First-principles data

Formula, Symmetry, System, Method, Substitution energy [eV]
Ta₂O₅ (tantala), "Cmmm, No. 65", "Ti on the Ta site (Ti_Ta), substituted fraction x = 1/8", DFT (PBE), 1.76